r²SCAN+rVV10 gives Cs$_6$K$_3$AlSb$_4$(10$\bar{1}$1) surface [P6$_3$/mmc, #194] (terminated by a half layer of K over a half layer of Sb, a half layer of K and Cs, from the bulk band edges) an IP of 2.48 eV.
r2SCAN predicts that Cu$_2$GaAlSe$_4$(001) surface [I$\bar{4}$2m, #121] (terminated by a half layer of Cu over 2 Se, from the bulk band edges) has an electron affinity of 4.03 eV.
r2SCAN gives LiBa$_2$ReN$_4$(100) surface [P2$_1$/m, #11] (terminated by 2 N over Ba, from the bulk band edges) an IP of 4.49 eV.
HSE06 predicts that the (10-14) surface of TlGdTe2 [R-3m] (ending in Te over TlGd, from the bulk band edges) has an IP of 4.03 eV.
r2SCAN gives a defect pair of Ge on the Si site and Ti on the Si site (Ge$_\text{Si}$–Ti$_\text{Si}$) in beta-silicon nitride (remark: Ge_Si–Ti_Si(-3) has rearranged away from the named sites; some electrons of Ge_Si–Ti_Si(-3) may be the host's own) a (-1/-3) level relative to the valence band maximum of 4.31 eV.
r2SCAN predicts that SmAuSn(10$\bar{1}$2) surface [P6$_3$mc, #186] (terminated by Sn over Sm$_2$Au) has a work function φ of 4.01 eV.
r2SCAN predicts that a neutral Ga monovacancy (V$_\text{Ga}$) in InGaN$_2$ [Pmc2$_1$, #26] (Ga-rich) has a formation energy E$_f$ of 6.94 eV.
HSE06 gives N on O's site in BaPd(PO4)2 [C2/m] (site 8j at 0.01 0.26 0.31) a (0/-1) level relative to the valence band maximum of 2.43 eV and a (0/-1) level's depth below the conduction band minimum of 0.17 eV.
r2SCAN predicts that the (102) surface of CaNb2O4 [Pbcm] (ending in 2 Nb over Ca, from the bulk band edges) has an IP of 3.92 eV.
r2SCAN predicts that MnCo$_4$Ga$_5$(100) surface [P4/mmm, #123] (terminated by a half layer of Ga over MnCo$_4$) has an E$_{surf}$ of 1.99 J m-2.
HSE06 gives Ag$_2$CdSnSe$_4$(103) surface [I$\bar{4}$2m, #121] (terminated by Se over Sn, from the bulk band edges) an electron affinity of 5.14 eV.
r²SCAN+rVV10 with HSE06 band edges predicts that a Se monovacancy (V$_\text{Se}$) in BaAgScTe$_2$Se [Cmcm, #63] (remark: further charges may be stable; By its imaginary polar vibration the perfect crystal would distort at 0 K, and these numbers are for the undistorted form) has a no. of unpaired e⁻ (charge +2) of 0.00, a no. of unpaired e⁻ (charge +1) of 1 and a no. of unpaired e⁻ (charge 0) of 0.00.
r²SCAN+rVV10 with HSE06 band edges gives K on Ba's site in BaLaAuTeSe2 [Cmcm] (in the growth that favours it most) an E$_f$(q = 0, E$_F$ = E$_{VBM}$) of 0.68 eV and an E$_f$(q = -1, E$_F$ = E$_{VBM}$) of 0.70 eV.
r²SCAN with HSE06 band edges gives Al on the Si site (Al$_\text{Si}$) in K2NiF4-type dicalcium silicate (remark: further charges may be stable) a (0/-1) level relative to the valence band maximum of 0.81 eV and a (0/-1) level's depth below the conduction band minimum of 5.32 eV.
r²SCAN+rVV10 gives triniobium octabromide (Nb$_3$Br$_8$) [P$\bar{3}$m1, #164] a single-layer total magnetization of 1 μB per formula unit, a monolayer thickness excluding van der Waals radii of 3.75 Å, a relaxation strain of the exfoliated layer of 0.0 %, a bulk interlayer spacing of 6.52 Å and a closest interlayer contact distance of 3.66 Å.
HSE06 gives the (110) surface of CuGaTeSe [Cc] (ending in Cu over Te, from the bulk band edges) an IP of 5.33 eV.